We ran AM05 on La3Ga4Cl (I4/mcm) and found that its density of states within about 0.4 eV of the Fermi energy is 0.416 states/eV per atom.
We ran r2SCAN on Al on the Si site (AlSi) (next to 3 Fe and 6 Ti) in TiFeSi (P$\bar{6}$2m) (1 in 9) (remark: doubtful: the average over energy may be far from the value at the Fermi level itself, and can even change the other way) and found that its density of states within about 0.4 eV of the Fermi energy is 0.571 states/eV per atom and its spin polarization around the Fermi energy is 15.56 %.
We ran HISS on neutral interstitial O (O$_{\mathrm{i}}$) in Nb$_{5}$S$_{2}$ (I4/mmm) (35-atom cell) and found that its density of states within about 0.4 eV of the Fermi energy is 0.451 states/eV per atom.
When Ti$_{4}$C$_{2}$SSe (P$\bar{6}$m2) is calculated with PBEsol, the density of states within about 0.4 eV of the Fermi energy is 0.301 states/eV per atom.